HSE06 predicts that Pca2₁ ZrO2 with 12.5% Gd on cation sites and 6.25% F on anion sites (stress-free, one quasi-random Zr28Gd4O60F4 cell) (remark: not checked against measurements; 4f levels left out) has a calculated bandgap (counting any defect levels) of 5.55 eV. r²SCAN+rVV10 predicts that the 180° domain boundary on (21-30) in wurtzite MgTe (an IDB* with a kink every 2½ cells, whose step moves those kinks) (remark: not checked against measurements; small changes of the gap are unreliable) has a calculated bandgap (of a single domain, on the supercell's k-mesh) of 3.16 eV, a calculated bandgap (with the walls, on the supercell's k-mesh) of 3.11 eV, a VBM shift relative to a single domain of 0.07 eV and a conduction band edge relative to a single domain's of 0.02 eV. HSE06 on r²SCAN+rVV10 geometries predicts that charge-compensated Sr-doped tetragonal Hf0.5Zr0.5O2 (P42/nmc) with Sr on 6.25% of cation sites and vacancies on 3.12% of O sites (clamped to the polar phase's (111) plane at -2% biaxial strain, in its own lowest orientation, one quasi-random Hf15Zr15Sr2O62 cell) (remark: not checked against measurements; the tetragonal cell is distorted, and is tetragonal only on average) has a calculated bandgap (counting any defect levels) of 5.49 eV. HSE06 on r²SCAN+rVV10 geometries predicts that perovskite-structured SrSnO3 ((111) film at -2% biaxial strain, space group P21/c) (remark: not checked against measurements) has a calculated bandgap of 3.89 eV. HSE06 predicts that Ce-doped m-HfO2 (P21/c), 3.12 cat% Ce (stress-free, one quasi-random Hf31CeO64 cell) (remark: not checked against measurements) has a calculated bandgap (counting any defect levels) of 4.20 eV. HSE06 on r²SCAN+rVV10 geometries gives rock-salt Al0.67Sc0.33N co-doped with 8.33 at.% Mg and 8.33 at.% Hf (cation basis) (stress-free, one quasi-random Al24Sc16Hf4Mg4N48 cell) (remark: this method missed its lab check) a calculated bandgap (counting any defect levels) of 1.99 eV. LDA gives Pca2₁ ZrO2 with 12.5% Ce on the cation sites ((001) film at -2% biaxial strain, one quasi-random Zr28Ce4O64 cell) (remark: not checked against measurements) a calculated bandgap (counting any defect levels) of 2.16 eV. HSE06 on r²SCAN+rVV10 geometries predicts that perovskite SrTiO3 with 1 Al_Ti and 1 Nb_Ti substitutions in 4 formula units (lowest arrangement found, stress-free, space group P4/m) (remark: not checked against measurements) has a calculated bandgap of 2.96 eV. HSE06 on r²SCAN+rVV10 geometries gives Pca2₁ ZrO2 with 6.25% Sn on the cation sites (stress-free, one quasi-random Zr30Sn2O64 cell, uniform polarization reversal with the polar and spacer layers swapping roles) (remark: another path to the same state is lower) a calculated bandgap (at the transition state) of 5.78 eV. HSE06 on r²SCAN+rVV10 geometries gives a monolayer of WSe2 atop a polar In2S3 monolayer isostructural with α-In2Se3 (2×2 on √3×√3 cells, rotated by 30°, the polar layer strained to fit, the polar layer's dipole towards WSe2, which lies on its fourfold side) (remark: not checked against measurements) a calculated bandgap of 1.75 eV. HSE06 on r²SCAN+rVV10 geometries gives wurtzite GaN alloyed with Ca and Zr at 8.33% and 8.33% of the cation sites, respectively ((0001) film at +2% biaxial strain, one quasi-random Ga40Ca4Zr4N48 cell) (remark: this method missed its lab check) a calculated bandgap (counting any defect levels) of 2.75 eV. GGA-PBEsol predicts that scandium-doped ZrO2 in the polar Pca2_1 phase, Sc on 6.25% of cation sites with compensating V_O on 1.56% of O sites ((001) film at +2% biaxial strain, one quasi-random Zr30Sc2O63 cell) (remark: not checked against measurements) has a calculated bandgap (counting any defect levels) of 3.42 eV.